| Crystal | Symmetry | System | Method | Remark | Result |
|---|---|---|---|---|---|
| fluorinated bixbyite In2O3(111), F areal density 3.4 × 10¹⁴ cm⁻² | - | ligand transfer F* + Ga(NMe2)3 → NMe2* + GaF(NMe2)2, which hands NMe2 to a top In atom (originally bonded to 3 O and 3 F), simulation cell with a 1.78 nm² cross-section parallel to the surface | HSE06-D3(BJ)//r2SCAN+rVV10 | not checked against measurements; its electronic state is in doubt; the product has a lower form | reaction energy (from the separated reactants to the separated products) 1.41 eV; desorption energy of the gaseous product 2.74 eV |
| bare cubic TaN(100), distorted | - | reaction BH3 → BH2* + H* (dissociative adsorption), cell cross-section 1.54 nm² parallel to the surface | r2SCAN+rVV10 | not checked against measurements; a structure isn't fully relaxed; its electronic state is in doubt; the ideal slab's distortion is peculiar to this cell | reaction energy (from the separated reactants to the product) -2.08 eV |
| reaction 5 Al(CH3CH(CH2)CH3)3(g) + Ni(Me-amd)2(g) → NiAl3(s) + 2 Al(CH3CH(CH2)CH3)2(Me-amd)(g) + 11 CH3C(CH2)CH3(g) + 11/2 H2(g) | - | Me-amd: N,N'-dimethylacetamidinate | optB88-vdW//rev-vdW-DF2 | this method missed its lab check, putting depositions too far uphill | electronic reaction energy 2.32 eV; reaction free energy with each gas at 1 bar (200 °C) -7.76 eV; reaction free energy with each gas at 1 bar (300 °C) -9.54 eV; reaction free energy with each gas at 1 bar (400 °C) -11.33 eV |
| β-Si3N4(0001) with 6.0 NH2 and 6.0 NH per nm² | - | reaction Al-N-H* + Ti(NMe2)4 → Al-N-Ti(NMe2)3* + HNMe2 (next cycle's ligand exchange; following N-H* + AlMe3 → N-AlMe2* + CH4 and then N-AlMe2* + NH3 → N-AlMe(NH2)* + CH4 and then N-AlMe(NH2)* + NH3 → N-Al(NH2)2* + CH4; the grafted Al is bonded to one N and two NH2 of the surface), 1.50 nm² cell | RPBE//r2SCAN+rVV10 | r2SCAN+rVV10 missed its lab check on barriers | activation barrier (from the adsorbed state) 0.90 eV; transition-state energy (relative to the separated reactants) 1.87 eV; reverse barrier (from the adsorbed products) 0.85 eV; overall barrier (largest rise from any state to a later one, desorption included) 1.87 eV |
| amorphous ternary oxide containing gallium and zinc in a mole ratio of 1 to 1 | - | Zn atom (with a share of the trapped electrons; neighbours O at 1.94 and 1.99 Å; nearest metal Zn at 2.38 Å; 1.77 Å from the defect) at an O vacancy (charge 0; the missing O was bonded to 4 Zn; nearest metals Zn at 1.8 Å, Zn at 1.8 Å, Zn at 1.9 Å, Zn at 3.0 Å and Ga at 3.3 Å) | r2SCAN | a learned potential made the glass | gain of s electrons in the atom's sphere (relative to the same atom without the defect) 0.12 |
| 3C-carborundum | F-43m | silicon vacancy defect paired with nitrogen at the carbon position (VSi–NC), 3C polytype, charge -1, spin 1, about C3v symmetry, nucleus: Si with 4 C at 1.83 to 1.91 Å, 1.83 Å from the atom with the most spin, mean of 6 alike | DD-PBE0 on HSE06 geometries | the isotropic part lacks core polarization | isotropic ²⁹Si hyperfine coupling a 10.0 MHz; axial ²⁹Si hyperfine coupling b (A∥ = a + 2b) -0.46 MHz |
| (2×1) reconstruction of clean Si(001) | - | band of the twist of SiH2 bonded to C and Ge (mixed with the rock of CH3 bonded to Si; one mode per cell) at the reacting site after the step SiH3CH3(g) → SiH2CH3* + H* (at neighbouring atoms of two dimers in one row (bare Si and bare Ge)), cell covering 2.4 square nanometres | r2SCAN+rVV10 | not checked against measurements; the product may have lower forms | infrared intensity (per cell, field normal to the surface) 0.0 km/mol |
| hydroxylated m-HfO2(-111) with 2.3 terminal OH, 2.3 bridging OH and 2.3 H2O per nm² | - | Hf atom (bonded to 4 N, and to O of the surface) of intact adsorbed Hf(NEtMe)4, coverage 0.76 × 10¹⁴ cm⁻² | PBEsol ΔSCF on r2SCAN+rVV10 geometries | its lab check passed, but had no case like this; at best metastable, as a reacted form is lower; a bond of the surface opens; less sure for a transition metal in a compound | core-level Hf 4f7/2 binding-energy shift (relative to the substrate's own line) -0.66 eV |
| Ir self-diffusion along the coincidence interface of Ir(111) with Ta-terminated WC-type TaN(0001) | - | 16:13 coincidence cell, rotation angle 13.9°, TaN strained by 2.7% and 2.7% | PBEsol | the same calculation in r2SCAN missed its lab check; an idealized interface | migration barrier of the Ir vacancy (along [-101]) 2.06 eV; migration barrier of the Ir vacancy (along [1-21]) 2.06 eV; migration barrier of the Ir self-interstitial (along [-101]) 2.81 eV; migration barrier of the Ir self-interstitial (along [1-21]) 2.81 eV |
| amorphous ternary oxide containing indium and gallium in a mole ratio of 1 to 1 | - | free of defects | HSE06 on r2SCAN geometries | such values missed their lab check; a learned potential made the glass | mean size of the quadrupole coupling C_Q of ¹⁷O (mean over 8 quenched samples) 4.37 MHz; mean size of the quadrupole coupling C_Q of ¹⁷O (lowest of 8 quenched samples) 4.10 MHz; mean size of the quadrupole coupling C_Q of ¹⁷O (highest of 8 quenched samples) 4.62 MHz; scatter (1σ) of the mean size of the quadrupole coupling C_Q of ¹⁷O (over 8 quenched samples) 0.19 MHz; mean size of the quadrupole coupling C_Q of ⁷¹Ga (mean over 8 quenched samples) 17.2 MHz; mean size of the quadrupole coupling C_Q of ⁷¹Ga (lowest of 8 quenched samples) 15.9 MHz |
| the gas-phase abstraction Sc(Me-amd)3 + CH3 → Sc(CH3NC(CH3)NCH2)(Me-amd)2 + CH4 | - | Me-amd: N,N'-dimethylacetamidinate | ωB97X-D3(BJ) | - | activation entropy at 298 K and 1 bar (from separated reactants, doublet path) -143.1 J/(mol K); zero-point contribution to the activation enthalpy (from separated reactants, doublet path) -1.6 kJ/mol |
| short-circuited WSi2/o-Hf0.5Zr0.5O2/WSi2 heterostructure (polar Pca2_1 phase, Si-terminated electrodes, all layers (001)-oriented) | - | 8 cation planes thick, ordered alloy, tetragonal WSi2 strained to fit the film, abrupt single-domain model, polarization counted from cubic fluorite | TASK on r2SCAN+rVV10 geometries | the same calculation in r2SCAN+rVV10 missed its lab check; includes any change in the interface's bonding | change in the electron barrier on polarization switching (pointing away from the electrode minus toward it) -1.02 eV |
| 1T-hafnium(IV) sulfide | - | interstitial ruthenium (Ru_i) | r2SCAN+rVV10 with HSE06 band edges | a lower state may be missing; less sure for a partly filled d or f shell; a charge may not be stable | transition level above valence band (+2/+1) 1.47 eV; transition level below conduction band (+2/+1) 0.38 eV; transition level above valence band (+1/0) 1.56 eV; transition level below conduction band (+1/0) 0.30 eV; transition level above valence band (0/-1) 1.57 eV; transition level below conduction band (0/-1) 0.28 eV |
| single Ga atom adsorbed on a suspended 2H-WS2 monolayer | - | - | rev-vdW-DF2 | depends on the cell's size; not checked against measurements | formation energy when neutral (from solid Ga) 1.58 eV |
| S vacancy near the interface of amorphous SiO2 on monolayer MoS2 | - | interface 1, 1.5 Å into the single-layer MoS2, bonded to 3 Mo | TASK | one site in one model; a broken-symmetry spin state; the same calculation in HSE06 missed its lab check | transition level above valence band of monolayer MoS2 (0/-1) 1.44 eV |
| hydroxylated α-cristobalite SiO2(101) (single silanols, 4.9 OH/nm²) | - | band of the O-C stretch of CH3 bonded to O (mixed with the Hf-O stretch of O bonded to C and Hf; the higher in wavenumber of 2 such; one mode per cell) at the reacting site after the step O-Hf(OMe)3* + H2S → O-Hf(OMe)2(SH)* + MeOH (earlier: Hf(OMe)4 monomer binds at O-H and loses OMe as MeOH), cell covering 1.6 square nanometres | PBEsol | such values missed their lab check in r2SCAN+rVV10; the product may have lower forms | harmonic wavenumber 1216 cm-1 |